Simulation summary

orthorhombic ZrCoZn<sub>4</sub> (space group Pmma), neutral zinc antisite on the cobalt site, supercell size: 24 atoms, reference: pure elements by PET-OMat-S (machine-learned potential) => energy of formation 0.32 eV
PtBr2I2 (space group C2/m), Se substituting for Br, 1 in 10 by HSE06+D3(BJ) => computed largest E<sub>g</sub> near the Fermi energy 0.524 eV, computed gap between the highest occupied and lowest unoccupied levels 0.524 eV, total spin moment m<sub>s</sub> of the cell 1 μ_B, maximum spin magnetic moment on a single atom 0.580 μ_B